Calculated properties

1. Mg3Cd3Se2Te4 in P3m1: r²SCAN bulk modulus K 42 GPa
2. Ti2FeIr2PdZn2 in P-4m2: PBEsol+DMFT largest lasting magnetic moment of any d shell in the paramagnetic regime 0.155 Bohr magnetons, largest instantaneous d-shell moment m_inst 1.723 Bohr magnetons, ratio of the quasiparticle effective mass to the band mass 1.138
3. gallium vanadium oxide (Ga3VO7) in R3m: PET-MAD-S 1.6 (machine-learned potential) volume 11.9 Å3/atom
4. Rb3SbBr6 in Fm-3m: PBEsol ΔHf -1.39 eV/atom
5. TaW4Cr4 in I4/mmm, +1% biaxial strain in the (001) plane: MACE-MPA-0 (machine-learned potential) volume 14.6 Å3/atom
6. CuMoO4-III: HISS (remark: not the ground state; doubtful) calculated band gap 3.60 eV
7. Pb4H8N2S2 in C2/c, at the lattice parameters of Sn4H8N2S2: PBE0 calculated minimum direct band gap 3.067 eV
8. Sr4SbAsBr2 in I-4m2: PET-OMat-S (machine-learned potential) ΔHf -1.57 eV/atom
9. TiSiO4 in F-43m: r²SCAN electron effective mass m* 3.78 m_e
10. CuSbTe2 in Cmmm: AM05 average DOS within approximately ±0.2 eV of the Fermi level 0.487 states/eV per atom
11. Ga2InP2As in Pmm2: AM05 calculated band gap 0.83 eV
12. RbMgCuTe2 in I-4m2: TM ΔHf -0.72 eV/atom
13. Au5Cu3 intermetallic in P4/mmm: MACE-MPA-0 (machine-learned potential) bulk modulus K 131 GPa
14. Zr3Ni4Si3Ge in Imm2, -3% biaxial strain in the (001) plane: PBEsol average DOS within approximately ±0.4 eV of the Fermi level 0.398 states/eV per atom, strain energy Es 31.35 meV/atom, half-trace of the in-plane stress tensor (compression negative) -12.20 GPa
15. Zr6CO2 in P-31m: r²SCAN+rVV10 ΔHf -1.57 eV/atom
16. magnesium molybdenum nitride (MgMoN2) in P63/mmc: PBEsol (remark: without LO-TO splitting) highest-frequency Γ mode without LO–TO splitting 781 cm^-1